DFT results

formula, space group, functional, remark, enthalpy of mixing ΔH_mix from the P2/c end members GaBiS2 and GaSbS2 [meV/atom]
Ga2BiSbS4, P2, r2SCAN+rVV10, doubtful: it includes the strain energy of another functional's geometry, -1.878